CO on bare θ-phase TaN(0001) terminating in Ta, coverage 1.12 per nm², intact | r2SCAN+rVV10 (remark: a lower site may have been missed; the surface is metastable, as it has a lower form) | shortest bond from adsorbate O to surface Ta: 2.20 Å | shortest bond from adsorbate C to surface Ta: 2.01 Å | largest change in C-O bond length on adsorption: 0.237 Å
iPrOH adsorbed on bare Ta(110), coverage 0.81 per nm², intact | rev-vdW-DF2 (remark: at best metastable, as a reacted form is lower in r2SCAN+rVV10) | shortest bond from adsorbate O to surface Ta: 2.38 Å